Computed values

NiNdB5O10 in P21/c by DFT (r2SCAN) -> density ρ 4.47 g/cm³, energy relative to competing phases -8 meV atom⁻¹
La2B4O9 in P-1 by DFT (r2SCAN) -> density ρ 4.98 g/cm³, energy relative to competing phases 5 meV atom⁻¹, atomization energy per atom 6.98 eV per atom
Cu2Ni15La2 in R-3m by DFT (r2SCAN) -> density ρ 8.75 g/cm³, energy relative to competing phases 25 meV atom⁻¹, atomization energy per atom 4.62 eV per atom, electronic density of states at the Fermi level N(EF) 1.00 per eV per atom
Li2CsBS3 in Pnma by r2SCAN+rVV10 -> density ρ 2.67 g/cm³, energy relative to competing phases -11 meV atom⁻¹, atomization energy per atom 4.04 eV per atom
Al7CoGd8O24 in P-1 by hybrid DFT (HSE06) -> density ρ 7.58 g/cm³, energy relative to competing phases 2 meV atom⁻¹
AgIn2AsSe2 in I-4m2 by r2SCAN+rVV10 -> density ρ 5.68 g/cm³, energy relative to competing phases 15 meV atom⁻¹, atomization energy per atom 3.26 eV per atom
Pt8Ca2Si in Amm2 by DFT (r2SCAN) -> density ρ 13.88 g/cm³, energy relative to competing phases 31 meV atom⁻¹, atomization energy per atom 5.70 eV per atom, electronic density of states at the Fermi level N(EF) 0.43 per eV per atom
Ni4La3Si4 in Immm by DFT-PBEsol -> density ρ 6.43 g/cm³, energy relative to competing phases 10 meV atom⁻¹, electronic density of states at the Fermi level N(EF) 0.92 per eV per atom
AuRb4S in P4/nmm by r2SCAN+rVV10 -> density ρ 2.76 g/cm³, energy relative to competing phases 157 meV atom⁻¹, atomization energy per atom 2.25 eV per atom, electronic density of states at the Fermi level N(EF) 0.49 per eV per atom
Ga2Fe2Y2C in C2/m by DFT (r2SCAN) -> density ρ 6.21 g/cm³, energy relative to competing phases 21 meV atom⁻¹, atomization energy per atom 4.87 eV per atom, electronic density of states at the Fermi level N(EF) 0.56 per eV per atom
IrInO4 in P21/c by r2SCAN+rVV10 -> density ρ 8.81 g/cm³, energy relative to competing phases 26 meV atom⁻¹, atomization energy per atom 4.88 eV per atom, electronic density of states at the Fermi level N(EF) 0.17 per eV per atom
WK2O4 in C2/m by r2SCAN+rVV10 -> density ρ 4.36 g/cm³, energy relative to competing phases -88 meV atom⁻¹, atomization energy per atom 5.48 eV per atom; vs lab value: density 4.208 g/cm³ (monoclinic)
Tb2Ir2Ga in C2/c by DFT (r2SCAN) -> density ρ 12.65 g/cm³, energy relative to competing phases -19 meV atom⁻¹, electronic density of states at the Fermi level N(EF) 0.60 per eV per atom
ZrGe2O6 in P-31m by DFT (r2SCAN) -> density ρ 5.85 g/cm³, energy relative to competing phases 32 meV atom⁻¹, atomization energy per atom 5.80 eV per atom
Fe6ZnCdCa8Si16O48 in C2 by r2SCAN+U -> density ρ 3.74 g/cm³, energy relative to competing phases 5 meV atom⁻¹
Cd2Mg2TeSe3 in C2 by r2SCAN+rVV10 -> density ρ 4.61 g/cm³, energy relative to competing phases 49 meV atom⁻¹, atomization energy per atom 3.11 eV per atom
γ-Nb4N3 in I4/mmm by DFT (LDA) -> density ρ 8.56 g/cm³, energy relative to competing phases 43 meV atom⁻¹, electronic density of states at the Fermi level N(EF) 0.39 per eV per atom; vs lab value: NbN0.75 (alloy, tetragonal, I4/mmm): density 8.32 g/cm³ (300 K, 42.9 at.% N)
Tc2MoTi in Fm-3m by r2SCAN+rVV10 -> density ρ 9.56 g/cm³, energy relative to competing phases -51 meV atom⁻¹, atomization energy per atom 6.45 eV per atom, electronic density of states at the Fermi level N(EF) 0.31 per eV per atom
GaPt5Si in P4/mmm by DFT (r2SCAN) -> density ρ 16.76 g/cm³, energy relative to competing phases 30 meV atom⁻¹, atomization energy per atom 5.71 eV per atom, electronic density of states at the Fermi level N(EF) 0.45 per eV per atom
K2C2O4 in P21/c by r2SCAN+rVV10 -> density ρ 2.50 g/cm³, atomization energy per atom 5.28 eV per atom
Sn4Mn4Ce3 in Immm by DFT (r2SCAN) -> density ρ 7.00 g/cm³, atomization energy per atom 3.93 eV per atom
Ca16AgSi7O32 in Cm by DFT (r2SCAN) -> density ρ 3.10 g/cm³, energy relative to competing phases 45 meV atom⁻¹, atomization energy per atom 5.96 eV per atom
Co3Mg2O8 in R-3m by DFT (r2SCAN) -> density ρ 4.66 g/cm³, energy relative to competing phases 25 meV atom⁻¹, atomization energy per atom 4.79 eV per atom
Zr4FeCa4Ge7O28 in P1 by DFT (r2SCAN) -> density ρ 4.30 g/cm³, energy relative to competing phases 35 meV atom⁻¹, atomization energy per atom 5.86 eV per atom